First-principles data

PET-MAD-S 1.6 (machine-learned potential) predicts that BeZnS2 [Pmc21, orthorhombic] has an average volume per atom of 16.9 Å3/atom.
PET-OMAD-S+D3(BJ) (machine-learned potential) gives wurtzite beryllium oxide [P63mc, hexagonal] (biaxially strained by +1% in the (10-10) plane) an E_strained − E_unstrained of 2.088 meV/atom and a mean in-plane normal stress in the tension-positive convention of 4.804 GPa.
r²SCAN predicts that MgZnSe2 [P-4m2] (at 1 GPa) has an average volume per atom of 24.0 Å3/atom.
GGA-PBEsol gives RbNa2AgSO [Pmn21, orthorhombic] an average volume per atom of 23.8 Å3/atom.